## monoclinic HfO2 in P21/c, interstitial Fe, charge 0, spin 1, about C1 symmetry, nucleus: Fe with 3 O at 1.96 to 2.04 Å and 4 Hf at 2.55 to 2.75 Å, part of the defect and with the most spin
DD-PBE0 on HSE06 geometries results
remark: transition-metal guests' couplings missed their lab check; the orbital term is left out, and may be large
⁵⁷Fe Fermi contact coupling: -38.8 MHz
anisotropic ⁵⁷Fe hyperfine coupling constant b (A∥ = a + 2b): -6.90 MHz

## clean Ru(101̄0) surface after uptake of 2.2 O atoms/nm², reaction H2O(g) → O(surface) + H2(g), surface area of 0.92 nm² per cell
r²SCAN+rVV10 results
remark: this method missed its lab check; r2SCAN+rVV10's magnetism here may be an artefact
mean reaction energy between zero coverage and this coverage: -0.44 eV